Simulation summary

compound, space group, system, functional, remark, result
IrSe2, "C2/m, monoclinic", -, AM05, doubtful: it includes the strain energy of another functional's geometry, formation enthalpy -0.32 eV atom⁻¹
Zr2AlN3, I4/mmm, "(001) surface, 6.7 Å film", revPBE, -, computed band gap Eg 0.00 eV